First-principles data

| formula | space group | method | result |
|---|---|---|---|
| Hf3MnFe8 | R3m | r2SCAN | average net Bader charge per Hf atom 1.36 e; average net Bader charge per Mn atom 0.28 e; average net Bader charge per Fe atom -0.55 e |
| GaTaO4 | C2/m | r2SCAN | average net Bader charge per Ga atom 2.05 e; average net Bader charge per Ta atom 2.99 e; average net Bader charge per O atom -1.26 e |
| BaSr₂Y₆O₁₂ | No. 174 | r2SCAN | average net Bader charge per Ba atom 1.54 e; average net Bader charge per Sr atom 1.55 e; average net Bader charge per Y atom 2.19 e; average net Bader charge per O atom -1.48 e |
| BaOs₂Si₂ | No. 70 | r2SCAN | average net Bader charge per Ba atom 1.33 e; average net Bader charge per Os atom -1.66 e; average net Bader charge per Si atom 1.00 e |
| RbCrF₆ | No. 148 | r2SCAN+U | average net Bader charge per Rb atom 0.95 e; average net Bader charge per Cr atom 2.49 e; average net Bader charge per F atom -0.57 e |
| Cu₅Au₆Si | No. 71 | r2SCAN | average net Bader charge per Cu atom 0.37 e; average net Bader charge per Au atom -0.44 e; average net Bader charge per Si atom 0.80 e |
| TiRh₂Zn | No. 123 | r2SCAN | average net Bader charge per Ti atom 1.55 e; average net Bader charge per Rh atom -0.95 e; average net Bader charge per Zn atom 0.35 e |
| RbCd₄As₃ | No. 166 | r2SCAN+rVV10 | average net Bader charge per Rb atom 0.76 e; average net Bader charge per Cd atom 0.51 e; average net Bader charge per As atom -0.94 e |